formula & system & method & remark & classical capture barrier from the configuration-coordinate curves (electron capture at charge +1) [eV] & Marcus capture barrier (electron capture at charge +1) [eV] \\
\hline
monoclinic HfO2 & oxygen vacancy defect, 4-fold Hf-coordinated O site, mean distance 2.20 Å, total magnetic moment 1 μB for q = +1 and 0 μB for q = 0, metastable configuration for q = +1 & DD-r2SCAN & such barriers missed their lab check, and real ones can be far lower & 0.50 & 0.46 \\